Simulation summary

CsH2I (Pmmn, orthorhombic)
functional: WC
electron effective mass m*: 1.09 m_0

RbK2H2F (I4/mmm, tetragonal)
functional: PET-MAD-S 1.6 (machine-learned potential)
ΔH_f: -1.2 eV per atom

VRuIr2O8 (Immm)
functional: LDA
mean density of states in a window of roughly ±0.4 eV centred on E_F: 0.529 states/eV per atom
near-E_F spin polarization: 16.22 %
maximum local spin moment: 0.592 μB

BaPtS (P63/mmc, hexagonal)
functional: PBEsol
lowest zone-centre optic mode frequency (negative when imaginary): 46.21 cm^-1

In2AlGaAs2Sb2 (Pm), +3% biaxial strain in the (001) plane
functional: GAM
lowest zone-centre optic mode frequency (negative when imaginary): 46.83 cm^-1

LaYMo2N6 (Amm2), -2.25% biaxial strain in the (010) plane
functional: SevenNet-0 (machine-learned potential)
mean atomic volume: 14 A^3/atom

PtNi5 (Cmmm, orthorhombic), with the lattice vectors of CoNi5
functional: HSE06
calculated bandgap energy: 0.0 eV

Zr3HfAl8 (P3m1)
functional: MACE-MPA-0 (machine-learned potential)
remark: without LO-TO splitting
highest phonon wavenumber at q = 0 (without LO–TO splitting): 424 cm^-1

InGa3SbAs3 (Amm2, orthorhombic), under 2 GPa pressure
functional: M06
calculated bandgap energy: 1.3 eV

magnesium germanium nitride (R-3m, rhombohedral), +0.5% [11-20] uniaxial strain
functional: PBEsol+D3
mean atomic volume: 10 A^3/atom

VWSi2C4 (P3m1)
functional: SG4
mean atomic volume: 11 A^3/atom

WMo2 (P-1, triclinic)
functional: TM
mean density of states in a window of roughly ±0.2 eV centred on E_F: 0.549 states/eV per atom

Ti6Ga2BC (Fm-3m)
functional: WC
ΔH_f: -0.6 eV per atom

RbLi2YCl6 (R-3, rhombohedral)
functional: r²SCAN
remark: without LO-TO splitting
highest phonon wavenumber at q = 0 (without LO–TO splitting): 320 cm^-1

MgTi2Sn (P4/mmm, tetragonal)
functional: WC
ΔH_f: -0.2 eV per atom

BiSbTi4O11 (Cm, monoclinic)
functional: PBEsol
remark: doubtful: the cell and its end members may not have kept one structure
energy relative to the composition-weighted average of Bi2Ti4O11 and Sb2Ti4O11 in their C2/m forms: -0.540 meV atom⁻¹